With r2SCAN+rVV10, we obtain for Ag2HgGeSeS3 in Pmn21 a modulus of rigidity of 13 GPa and a modulus of elasticity of 36 GPa. Calculations on La<sub>2</sub>PI<sub>2</sub> in P-3m1 with rev-vdW-DF2 yield a formation energy per atom of -1.63 eV/atom.